| Compound | Space group | System | measured | Theory | Calculated smallest direct gap [eV] |
|---|---|---|---|---|---|
| (11-20)-oriented ordered In0.5Al0.5N surface | P3m1 | thickness t = 9.8 Å | In0.5Al0.5N (alloy, wurtzite, P63mc): optical gap 2.56 eV (film, sputtered on sapphire, degenerate n-type 10^20-10^21 cm-3, Burstein-Moss shifted) | PBE0@PBE | 2.803 |